tetragonal P42/nmc ZrO$_2$ with Sc substituting 12.5% of the cation sites and charge-compensating vacancies on 3.12% of the O sites, σ = 0, single SQS configuration, Zr$_{28}$Sc$_4$O$_{62}$ by GGA-PBEsol (remark: the same calculation in r2SCAN+rVV10 missed its lab check; the polar phase is strongly distorted) => energy relative to the polar Pca21 phase -11.8 meV per formula unit
HfO$_2$:Ti (9.38 cat%) in the monoclinic P21/c phase, σ = 0, single SQS configuration, Hf$_{29}$Ti$_3$O$_{64}$ by HSE06 on r²SCAN+rVV10 geometries (remark: not checked against measurements) => energy relative to the polar Pca21 phase -72.9 meV per formula unit
tetragonal (P42/nmc) ZrO2 with Sb on 6.25% of the cation sites and compensating vacancies on 1.56% of the O sites, stress-free, one quasi-random Zr30Sb2O63 cell by GGA-PBEsol (remark: the same calculation in r2SCAN+rVV10 missed its lab check) => energy relative to the polar Pca21 phase 5.1 meV per formula unit
monoclinic P21/c phase of ZrO$_2$ with 3.12 cat.% Sn and an uncompensated O-vacancy site fraction of 1.56%, σ = 0, single SQS configuration, Zr$_{31}$SnO$_{63}$ by DFT-LDA (remark: not checked against measurements) => energy relative to the polar Pca21 phase -28.0 meV per formula unit